{"formula": "CaHfN2", "sg": "Imma, #74", "case": "ordered, space group P-1", "xc": "PET-OMat-S (machine-learned potential)", "transverse sound velocity v_t of the polycrystalline aggregate [km/s]": 4.086, "Θ_D (elastic) [K]": 571.6}
{"formula": "Cs4AuH3", "sg": "Fmmm", "case": "Fmm2 order", "xc": "PET-OMat-S (machine-learned potential)", "transverse sound velocity v_t of the polycrystalline aggregate [km/s]": 1.145, "Θ_D (elastic) [K]": 111.8}